First-principles data

ZnO(0001) (wurtzite, hydroxylated, bridging OH 5.6/nm²), reaction O-H* + Ru(EtCp)2 → O-Ru(EtCp)* + EtCpH (Ru(EtCp)2 = bis(ethylcyclopentadienyl)ruthenium) at a full inhibitor layer of (dimethylamino)trimethylsilane (bound by SiMe3(NMe2) + H* → SiC3H9* + C2H7N; 2.8 per nm²), 1.44 nm² supercell, gas pressure 10 Pa | transition-state theory on HSE06-D3(BJ)//r2SCAN+rVV10 (remark: not checked against measurements; from a constrained structure, not a true saddle; the final products' energy is unknown; the polar slab has an unscreened field; with estimated vibrations) | log10 of the net rate per site in s⁻¹, ignoring competing reactions (150 °C) -55.4 | log10 of the net rate per site in s⁻¹, ignoring competing reactions (250 °C) -45.1 | log10 of the net rate per site in s⁻¹, ignoring competing reactions (350 °C) -38.1